(2×1) Si(100) with one hydrogen atom chemisorbed on each atom of the surface dimers, etch step (*Si)2(*SiH)Si(OCH3) + HF(g) → (*Si)2SiF(OCH3) + *SiH2 (HF breaking the Si-Si dimer bond), in-plane cell area of 1.18 nm²
functional: r2SCAN+rVV10
μ<sub>⊥</sub>(TS) − μ<sub>⊥</sub>(initial surface) per cell, positive toward the vacuum: 0.00 e Å
Hirshfeld atomic charge q(F) of the reacting atom at the TS: -0.15 e
Hirshfeld atomic charge q(H) of the reacting atom at the TS: 0.04 e
shift in the cell's outward dipole moment in the adsorbed-product state, referenced to the surface before the step: 0.04 e Å

low-quartz SiO<sub>2</sub> (0001) surface covered with geminal silanols at 9.7 OH groups per nm², etch step (*O)SiF3 + NH3(g) → *OH + SiF3(NH2)(g) (NH3 breaking the last Si-O back bond; once the site has reacted with 1 HF), in-plane cell area of 1.44 nm²
functional: r2SCAN+rVV10
change in supercell dipole along the outward surface normal, from the pre-reaction surface to the post-reaction surface free of gaseous products: 0.08 e Å